DFT results

Q: What does DD-RSH-CAM give for the Zn_i defect in cubic Al4Sb3As (P-43m, #215) (an ordered alloy) (remark: a charge may not be stable; a lower state may be missing; spin-orbit coupling matters here, and is left out; this method missed its lab check)?
A: The transition level above valence band (+2/+1) is 0.30 eV and the transition level below conduction band (+2/+1) is 1.17 eV.

Q: What does r²SCAN give for an O atom (bonded to 1 In and 2 Ga; 2.92 Å from the defect) at an O vacancy holding one H (charge +1; as H on metal; the missing O was bonded to 3 Ga; nearest metals Ga at 1.8 Å, Ga at 2.0 Å, Ga at 2.1 Å, Ga at 3.1 Å and Ga at 3.6 Å) in amorphous In-Ga oxide (In:Ga = 1:5) (remark: not checked against measurements; a learned potential made the glass; without the cell's charged background, about 0.2 eV higher per unit of positive charge; with the core hole its sign may differ)?
A: The initial-state O 1s binding-energy shift (relative to its element's mean in the defect-free film) is -0.19 eV and the initial-state O 1s binding-energy shift (relative to the same atom without the defect) is -0.07 eV.

Q: What does rev-vdW-DF2 give for Rh(CH2CHCH2)(CO)2 adsorbed on the Rh(211) surface precovered with 7.5 × 10^14 O atoms/cm² (1.07 nm² cell) (remark: the layer rearranges into a higher form than its reference, and a lower one may exist)?
A: The net Bader charge on the adsorbate is -0.06 e, the work function change on adsorption is -0.23 eV and the highest harmonic wavenumber of the adsorbate is 3136 cm-1.

Q: What does r²SCAN give for Ca on Ga's site next to Ti on Ga's site in β-Ga2O3 (C2/m) (charge 0, on the Ga site with 6 O at 1.94 to 2.07 Å) (remark: such values missed their lab check)?
A: The initial-state O 1s binding-energy shift from the perfect crystal (one atom 3.3 Å from the defect's centre) is 0.45 eV, the initial-state O 1s binding-energy shift from the perfect crystal (one atom 3.4 Å from the defect's centre) is 0.06 eV, the initial-state O 1s binding-energy shift from the perfect crystal (one atom 3.6 Å from the defect's centre, the 3rd highest in value of 3 sorts there) is -0.82 eV, the initial-state O 1s binding-energy shift from the perfect crystal (one atom 3.6 Å from the defect's centre, the 2nd highest in value of 3 sorts there) is -0.52 eV and the initial-state O 1s binding-energy shift from the perfect crystal (one atom 3.6 Å from the defect's centre, the highest in value of 3 sorts there) is 0.31 eV.

Task: estimate the r²SCAN result for Ga on Zr's site next to N on O's site in monoclinic ZrO2 (P21/c) (in its lowest form at each charge) (remark: not checked against measurements).
Answer: relaxation volume (charge +3, Fermi level at the valence band top) 4.4 Å³ and relaxation volume (charge +3, Fermi level at the conduction band bottom) 4.8 Å³

Task: estimate the HSE06 result for the Au_C defect in cubic diamond (carbon) (charge +2, spin 1/2, about C3v symmetry, nucleus: C with 4 C at 1.53 to 1.57 Å, 2.56 Å from the atom with the most spin, mean of 6 alike).
Answer: isotropic ¹³C hyperfine coupling a 5.19 MHz, axial ¹³C hyperfine coupling b (A∥ = a + 2b) 1.25 MHz, net spin on the atom (in its Voronoi cell) 0.008 electrons, net s spin on the atom (in its PAW sphere) 0.001 electrons and net p spin on the atom (in its PAW sphere) 0.006 electrons

Q: What does r²SCAN give for the rhombohedral lithium tantalate(01-12) surface (R3c, #161) (LiNbO3-type structure, 18.7 Å slab, relaxed in the 1×1 cell, cut between atomic planes 1.03 Å apart, with Li outermost on one side and O on the other, on the side cut with Li outermost, for the outermost Li atom) (remark: may depend on the slab's thickness)?
A: The outward displacement from the bulk site is -0.08 Å, the lateral displacement from the bulk site is 0.40 Å, the Bader charge is 0.91 e and the shortest Li-O distance is 1.864 Å.

Q: What does r²SCAN give for Cd on Ga's site next to O on P's site in zinc-blende GaP (F-43m) (in its lowest form at each charge) (remark: not checked against measurements)?
A: The lowest principal value of the elastic dipole (positive if it expands the crystal) (charge -2, Fermi level at the valence band top) is -8.1 eV, the middle principal value of the elastic dipole (positive if it expands the crystal) (charge -2, Fermi level at the valence band top) is -5.5 eV and the highest principal value of the elastic dipole (positive if it expands the crystal) (charge -2, Fermi level at the valence band top) is 5.7 eV.

Q: What does HSE06 at r2SCAN's lattice give for the S_O–Ga_Si complex in low quartz (silica) (charge +1, C1 symmetry, atom: the defect's S, with 1 O, 1 Si and 1 Ga as neighbours)?
A: The single-atom (Einstein) wavenumber (stiffest axis, with all other atoms held) is 510 cm-1.

Task: estimate the RPBE result for an adsorbed rhenium cluster of 6 atoms on clean TiC(100) (unreacted with the surface) (remark: the same calculation in r2SCAN+rVV10 missed its lab check).
Answer: energy of the heaped or upright form less the flat-lying form 1.28 eV

Q: What does RPBE//r2SCAN+rVV10 give for the reaction SiMe3(NHSiMe3) → SiMe3* + NHSiMe3* (dissociative adsorption) on bare HfO2(-111) (monoclinic) (1.31 nm² cell) (remark: not checked against measurements)?
A: The adsorption energy before reaction (negative if bound) is 0.92 eV and the reaction energy (from the separated reactants to the product) is 0.24 eV.

Q: What does r2SCAN on HSE06 geometries give for the Mg_B–C_B complex in cubic boron nitride (F-43m, #216) (charge +1, spin 1/2, about Cs symmetry)?
A: The net spin on all the B atoms is -0.02 electrons, the net spin on all the C atoms is 0.00 electrons, the net spin on all the Mg atoms is 0.02 electrons and the net spin on all the N atoms is 1.00 electrons.

Task: estimate the r²SCAN result for an O atom (bonded to 4 In; to 3 In without the defect; 3.37 Å from the defect) at interstitial H (charge -1; as a hydroxyl; nearest metals In at 2.5 Å, In at 2.7 Å, In at 2.8 Å, In at 3.2 Å and In at 3.3 Å) in a-In–Ga–Zn–O with cation ratio In:Ga:Zn = 4:1:1 (remark: such values missed their lab check; a learned potential made the glass; metals trap two of the electrons, and in HSE06 such forms are almost never as stable as charge +1; includes a lasting rearrangement of the glass; the sign means little, as η is near 1).
Answer: quadrupole coupling C_Q of ¹⁷O 2.22 MHz and field-gradient asymmetry η 0.95

Task: estimate the rev-vdW-DF2 result for the reaction TiCp2* → Ti(Cp)* + (Cp)* on Si-terminated TiSi(210) (axes b < c < a) (remark: DFT didn't follow the whole path).
Answer: Ti-C distance in the transition state (breaking bond) 2.36 Å, magnitude of the transition state's imaginary frequency (rigid slab) 77 cm-1, net Bader charge on the adsorbate in the transition state 0.25 e and zero-point correction to the forward barrier -0.02 eV

Task: estimate the ωB97X-D3(BJ) result for the gas-phase reaction Mo(CH2CHCH2)4 + SiH3N(CH3)2 → Mo(CH2CHCH2)3(N(CH3)2) + SiH3CH2CHCH2.
Answer: activation entropy at 298 K and 1 bar (from separated reactants, singlet path) -197.3 J/(mol K) and zero-point contribution to the activation enthalpy (from separated reactants, singlet path) 7.6 kJ/mol

Task: estimate the HSE06 + a hydrogenic model with r2SCAN's band mass result for interstitial Cu in InAl3P4 (P-43m) (an ordered alloy) (remark: a lower state may be missing; less sure for a partly filled d or f shell; the host's gap may be too narrow; this method missed its lab check).
Answer: transition level above valence band (+1/0) 2.32 eV and transition level below conduction band (+1/0) 0.08 eV

Q: What does RPBE//rev-vdW-DF2 give for AlH(CH3)2* → Al(CH3)2* + H* on Al/Ir-terminated IrAl(110) with 2.9 preadsorbed CH2CHCH2 per nm² (1.02 nm² cell) (remark: an earlier saddle may be higher; the clean surface's value is doubtful)?
A: The energy of the transition state less that on the clean surface, both relative to the gas is 1.48 eV.

Q: What does r²SCAN give for Co on Ti's site in rutile TiO2 (P42/mnm)?
A: The Bader charge of the Co atom (defect charge +1) is 1.78 e, the Bader charge of the Co atom (defect charge 0) is 1.73 e, the Bader charge of the Co atom (defect charge -1) is 1.56 e, the Bader charge of the Co atom (defect charge -2) is 1.47 e and the Bader charge of the Co atom (defect charge -3) is 1.26 e.

Q: What does detailed balance with unit sticking on rev-vdW-DF2 give for SiH2(CH3)2/W(110) (remark: this method missed its lab check on binding energies)?
A: The log10 of the desorption rate constant in s⁻¹ (200 °C) is -7.5, the log10 of the desorption rate constant in s⁻¹ (300 °C) is -3.3 and the log10 of the desorption rate constant in s⁻¹ (400 °C) is -0.3.

Task: estimate the r2SCAN on HSE06 geometries result for the Mn_Al defect in 2H-aluminum nitride (charge +1, spin 3/2, about Cs symmetry).
Answer: net spin on all the Al atoms 0.10 electrons, net spin on all the Mn atoms 2.84 electrons and net spin on all the N atoms 0.05 electrons

Q: What does harmonic transition-state theory on r2SCAN+rVV10//rev-vdW-DF2 give for *NiCl2 + *Al → *AlCl + *NiCl on Ni(111) (remark: the same calculation in rev-vdW-DF2 missed its lab check on barriers; the saddle is only one stage's, and another may be higher; DFT didn't follow the whole path)?
A: The log10 of the backward rate constant in s⁻¹ (300 °C, per site at unit coverages) is 9.2.

Task: estimate the r²SCAN result for an H atom (of a hydroxyl; nearest O at 0.990 and 1.81 Å; its O has In at 2.10 Å (which has 5 O), Zn at 2.26 Å (5 O), In at 2.28 Å (5 O)) at an O vacancy holding two H (charge +2; as one H on metal and a hydroxyl; the missing O was bonded to 3 In and 1 Zn; nearest metals In at 2.2 Å, In at 2.4 Å, Zn at 2.5 Å, In at 3.1 Å and In at 3.2 Å) in amorphous In-Ga-Zn oxide (In:Ga:Zn = 1:3:6) (remark: such values missed their lab check, which had only other elements; a learned potential made the glass).
Answer: quadrupole coupling C_Q of ²H 0.223 MHz and field-gradient asymmetry η 0.02

Q: What does LDA on r2SCAN+rVV10 geometries give for an MFM capacitor at V = 0 (film: Pca21 HfO2 (001), both electrodes: TiN (111) with Ti termination) (8 cation planes thick, rock-salt TiN strained to fit the film, abrupt single-domain model, polarization counted from cubic fluorite, with 1/2 F added for each outermost cation at its top interface, polarized toward the top interface) (remark: not checked against measurements)?
A: The out-of-plane electric field in the film (negative if it opposes the polarization) is -1.2 MV/cm.

Task: estimate the optB86b-vdW on r2SCAN geometries result for the Mn_Ni defect in cubic nickel disilicide (Fm-3m, #225) (remark: not checked against measurements).
Answer: solution energy (against bulk Mn and bulk Ni) -0.36 eV

Task: estimate the DD-PBE0 on HSE06 geometries result for the Sc_Ga–Li_Ga complex in hexagonal gallium nitride (charge -1, spin 1/2, about C1 symmetry).
Answer: net spin on all the Ga atoms -0.01 electrons, net spin on all the Li atoms 0.02 electrons, net spin on all the N atoms 0.99 electrons and net spin on all the Sc atoms 0.00 electrons

Q: What does PBEsol give for wurtzite ZnO co-doped with Li (8.33% of cation sites) and Y (8.33% of cation sites) (stress-free, one quasi-random Zn40Li4Y4O48 cell) (remark: not checked against measurements)?
A: The lattice constant a is 3.282 Å and the lattice constant c is 5.168 Å.

Task: estimate the PBEsol ΔSCF on r2SCAN+rVV10 geometries result for an N atom (in C2H7GaNO; bonded to 2 C and Ga, and to Ga of the surface) of the adsorbed product of the step O-Ga(NMe2)2* + H2O → O-Ga(NMe2)(OH)* + HNMe2 (earlier: Ga(NMe2)3 monomer binds at O-H and loses NMe2 as HNMe2) on amorphous InGaZnO4 with 6.9 OH per nm² (coverage 0.86 per nm²) (remark: its lab check passed, but had no case like this; one small patch, and a learned potential made the glass; the surface is metastable, as it has a lower form; the product may have lower forms).
Answer: core-level N 1s binding energy (from the vacuum level of the adsorbate-free surface, calibrated to one measured line) 404.14 eV

Q: What does LAK + Landauer transport give for Ta-for-Sc substitution at the Σ3 (112)[1-10] STGB of L1₂-ordered Al3Sc (0.61 solute atoms per nm²) (remark: the same calculation in r2SCAN missed its lab check on pure metals' clean boundaries; may not be converged)?
A: The specific resistance added to the clean boundary's is 0.040 fΩ m², the specific resistance is 1.81 fΩ m², the mean electron reflection probability is 50.4 % and the Landauer conductance per area is 0.2782 ×10¹⁵ S/m².

Task: estimate the optB88-vdW//rev-vdW-DF2 result for Pt(CH3)2(cod) adsorbed on Pt(111) (cod: 1,5-cyclooctadiene) (remark: the same calculation in rev-vdW-DF2 missed its lab check).
Answer: adsorption energy (negative if bound) -2.19 eV and formation energy (against Pt(s), CH4(g) and H2(g)) 7.68 eV

Q: What does rev-vdW-DF2//r2SCAN+rVV10 give for the reaction InCH3(g) → InCH3* (adsorption of a growth species) on clean (110)-oriented GaAs surface (1.35 nm² cell) (remark: not checked against measurements)?
A: The adsorption energy (negative if bound) is -1.62 eV.

Task: estimate the LC-ωPBE-D3(BJ)/SMD//B3LYP-D4 result for H2PO4⁻-induced Si–N scission of Si(OSiH3)3-NHSiH3 (SiON cluster model) in water (3 further explicit waters, etchant at 1 mol/L, associative path) (remark: this method missed its lab check).
Answer: Gibbs energy of the product complex relative to the separated reactants (25 °C) -11.8 kJ/mol

Task: estimate the rev-vdW-DF2 result for the band of the antisymmetric deformation of CH3 bonded to three Mo (the higher in wavenumber of 2 such; one mode per cell) at the reacting site after the step Pt(MeCp)Me3 → Pt(MeCp)Me2* + Me* on bare Mo(110) (1.1 nm² cell) (remark: not checked against measurements; other bonds also changed, which the equation doesn't show; the product may have lower forms).
Answer: infrared intensity (per cell, field normal to the surface) 0.2 km/mol